Simulation summary

Fm-3m NaF(100) on Pm-3m RbHgF3(100); r²SCAN+rVV10 with HSE06 band edges; valence band offset of the film with respect to the substrate -2.29 eV; conduction band offset of the film with respect to the substrate 4.32 eV
Fe2O3 (01-12) [R-3c] grown on MoS2 (0001) [P6_3/mmc]; r²SCAN+rVV10 with HSE06 band edges; valence band offset of the film with respect to the substrate -0.992 eV; conduction band offset of the film with respect to the substrate 1.01 eV